First-principles data

Cs$_{2}$U$_{2}$ZrSe$_{6}$ (C2/m); r²SCAN+rVV10; N(E$_{F}$) with SOC: 0.14 per eV per atom
C9H9N3O6RbS2V (P-1); r²SCAN+rVV10; B/G ratio: 2.99; longitudinal acoustic velocity: 3.45 km/s; v$_{t}$: 1.66 km/s; average acoustic velocity: 1.87 km/s; Debye temperature (Θ$_{D}$): 245 K; minimum lattice thermal conductivity κ$_{min}$: 0.74 W/m·K
C$_{24}$H$_{34}$O$_{14}$ (P$\bar{1}$); r²SCAN+rVV10; effective mass of holes in a direction inclined at 11° to [111]: 17 m₀; effective mass of holes in a direction inclined at 13° to [1$\bar{1}$1]: 43 m₀
Ti$_{5}$MnRh$_{6}$ (P2/m); r2SCAN; product of resistivity and electron mean free path along the least favourable axis: 25.1 ×10⁻¹⁶ Ω m²
Tl$_{3}$SmAc$_{2}$Se$_{6}$ (C2/m); r²SCAN+rVV10; hole effective mass perpendicular to the ab plane: 0.23 m₀; a-axis hole mass m$_{h}$,a: 0.43 m₀; hole eff. mass (b direction): 0.43 m₀
Pm$_{6}$BiO$_{12}$ (R$\bar{3}$); r2SCAN; minimum Bi–O interatomic distance: 2.12 Å; minimum Pm–O interatomic distance: 2.30 Å
La$_{4}$CuAg (P4/mmm); r2SCAN; magnetic polarization J: 0.16 T; spin polarization at E$_{F}$: -13 %
ZrCuSn (P6$_{3}$/mmc); r2SCAN; mean atoms-in-molecules (AIM) basin volume for Zr: 15.9 Å^3; mean atoms-in-molecules (AIM) basin volume for Cu: 15.8 Å^3; mean atoms-in-molecules (AIM) basin volume for Sn: 24.0 Å^3
La$_{3}$Rh$_{4}$Ga$_{2}$ (C2/m); r2SCAN; average interband contribution to Im(ε) in the 800–2500 nm range: 35
CsCuThSe$_{3}$ (Cmcm); r²SCAN+rVV10; electron band mass: 0.96 m₀
NbZn$_{5}$ (Cmmm); r2SCAN; density of states at the Fermi level: 0.27 per eV per atom
LaCuF$_{5}$ (C2/c); r2SCAN; electron DOS effective mass: 21 m₀; electron effective density of states (Nc) at 300 K: 2.4e+21 cm^-3; energy separation to the next conduction band of the same spin: 3.23 eV; hole effective mass m$_{p}$*: 13 m₀; m$_{h}$* (DOS): 14 m₀; valence-band effective DOS at 300 K: 1.3e+21 cm^-3
La$_{6}$NiIr$_{2}$ (P2$_{1}$/c); r2SCAN; ΔH$_{f}$: -0.5 eV atom⁻¹
ZrTa5Nb4 (P4/mmm); r2SCAN; L* value: 74; CIELAB red-green coordinate a*: 6; CIELAB b* (+ yellow, − blue): -1; C*: 6
Mg$_{3}$Pd$_{2}$Ga$_{7}$ (R$\bar{3}$m); r2SCAN; ε$_{1}$ at 633 nm: -16; imaginary relative permittivity (2nk) at 633 nm: 24
Zn2TiF8 (C2/m); r2SCAN; zinc 3d occupation number per atom: 10; occupied Zn 3d band centre relative to the VBM: -2.82 eV; titanium 3d occupation number per atom: 1.7; occupied Ti 3d band centre relative to the VBM: -3.81 eV; fluorine 2p occupation number per atom: 5.6; occupied F 2p band centre relative to the VBM: -2.55 eV